{"compound": "otherwise clean Si(001)-(2×1) surface", "system": "band of the bend of SiH bonded to two Ge and Si (the higher in wavenumber of 2 such; one mode per cell) at the reacting site after the step SiH2* → SiH* + H* (bridging neighbouring atoms of two dimers in one row (Ge and Ge)), lateral cell size 2.4 nm²", "method": "rev-vdW-DF2", "remark": "the product may have lower forms", "harmonic frequency [cm^-1]": 588}
{"compound": "HfO₂(1̄11) (monoclinic, hydroxylated, terminal OH 2.3/nm², bridging OH 2.3/nm²)", "system": "band of the rock of CH3 bonded to C (mixed with the twist of CH2 bonded to C and Zn; the lower in wavenumber of 2 such; 2 modes per cell) at the reacting site after the step O-H* + ZnEt2 → O-ZnEt* + C2H6, lateral cell size 1.3 nm²", "method": "DFT (PBEsol)", "remark": "such values missed their lab check in r2SCAN+rVV10; the product may have lower forms", "intensity-weighted centroid of the harmonic frequencies [cm^-1]": 907}
{"compound": "wurtzite GaN", "space_group": "P63mc", "system": "Al on Ga's site next to Si on Ga's site, charge +1, Cs symmetry, local vibrational mode: the highest of 9 found about its light atoms, mainly a stretch of N-Si", "method": "PBEsol at r²SCAN's lattice", "remark": "further local modes may be missing; may lie within the host's longitudinal optical band", "harmonic vibrational frequency [cm^-1]": 759}
{"compound": "bare Ge(100), with buckled dimers (p(2×2))", "system": "band of the antisymmetric deformation of CH3 bonded to N (4 modes per cell) at the reacting site after the step SiMe3(NMe2) → SiMe3* + NMe2*, 1.3 nm² cell", "method": "rev-vdW-DF2", "remark": "the product may have lower forms", "intensity-weighted centroid of the harmonic frequencies [cm^-1]": 1424}
{"compound": "zincblende GaP", "space_group": "F4̄3m, no. 216", "system": "N–vacancy defect pair (N_P–V_P), charge +3, Cs symmetry, local vibrational mode: the 2nd highest of 3", "method": "RPBE at r²SCAN's lattice", "ω_harm (64-site cell, 1 k-point) [cm^-1]": 480}
{"compound": "SiO₂(101) (α-cristobalite, 4.9 single silanols/nm²)", "system": "loss peak (mostly the antisymmetric Si-O stretch of O bonded to two Si) in the infrared difference spectrum (after less before, reacting groups only, field normal to the surface, 20 cm-1 line width) of the step Si-O-H* + HfCl4 → Si-O-HfCl3* + HCl (earlier: SiCl4 binds at O-H and loses Cl as HCl, then H2O replaces the grafted group's Cl with OH, releasing HCl (three times)), lateral cell size 1.6 nm²", "method": "r²SCAN+rVV10", "remark": "such values missed their lab check in r2SCAN+rVV10; the product may have lower forms", "harmonic frequency [cm^-1]": 1197}
{"compound": "(2×2)-O/Ru(0001), 0.25 ML in hcp hollow sites", "system": "band of the symmetric C-H stretch of CH3 bonded to N (6 modes per cell) at the reacting site after the step Hf(NMe2)4 → Hf(NMe2)3* + NMe2*, lateral cell size 1.0 nm²", "method": "DFT (PBEsol)", "remark": "such values missed their lab check in r2SCAN+rVV10; the product may have lower forms", "intensity-weighted centroid of the harmonic frequencies [cm^-1]": 2867}
{"compound": "amorphous Si₃N₄ at surface coverages of 4.3 nm⁻² for NH₂ and 4.3 nm⁻² for NH", "system": "band of the antisymmetric deformation of CH3 bonded to N (12 modes per cell) at the reacting site after the step N-H* + Hf(NMe2)4 → N-Hf(NMe2)3* + HNMe2, lateral cell size 1.2 nm²", "method": "rev-vdW-DF2", "remark": "such values missed their lab check in r2SCAN+rVV10; one small patch, and a learned potential made the glass; the product may have lower forms", "intensity-weighted centroid of the harmonic frequencies [cm^-1]": 1429}
{"compound": "clean Mo(110)", "system": "band of the antisymmetric N-C stretch of CH3 bonded to N (mixed with the rock of CH3 bonded to N; one mode per cell) at the reacting site after the step SiMe3(NMe2) → SiMe3* + NMe2*, lateral cell size 1.1 nm²", "method": "r²SCAN+rVV10", "remark": "such values missed their lab check in r2SCAN+rVV10; the product may have lower forms", "harmonic frequency [cm^-1]": 1107}